Simulation summary

the reaction CH3CH2I* → C2H5* + I* on Mo(110) precovered with 1.8 CH2CHCHCH2 per nm², 1.12 nm² cell | optB88-vdW//rev-vdW-DF2 (remark: the same calculation in rev-vdW-DF2 missed its lab check on clean surfaces' barriers; the layer has a lower arrangement that the search missed; any barrier to entering the layer is left out; the saddle is mainly another motion than the bond's breaking; further bonds break past the saddle) | energy of the transition state relative to the gas-phase reactant -1.13 eV
reaction Ir(cod)(Cp)* → Ir(Cp)* + cod* on Ir(111) precovered with 1.2 (Cp) per nm², 1.61 nm² cell, cod: 1,5-cyclooctadiene | RPBE//rev-vdW-DF2 (remark: a stray imaginary mode, so a lower structure may lie near; DFT didn't follow the whole path) | energy of the transition state relative to the gas-phase reactant 3.35 eV
reaction Ru(CH3)Cp(CO)2* → Ru(cyclo[CCHCHCHCH])(CH3)(CO)2* + H* on Ru(0001) precovered with 10.1 O per nm², 1.59 nm² cell | rev-vdW-DF2 (remark: this method missed its lab check on clean surfaces' barriers; any barrier to entering the layer is left out) | energy of the transition state relative to the gas-phase reactant 0.07 eV
the reaction Rh(EtCp)(chd)* → Rh(EtCp)* + chd* on Rh(111) precovered with 10.2 H per nm², 1.57 nm² cell, chd: 1,3-cyclohexadiene | RPBE//rev-vdW-DF2 (remark: DFT didn't follow the whole path) | energy of the transition state relative to the gas-phase reactant 4.15 eV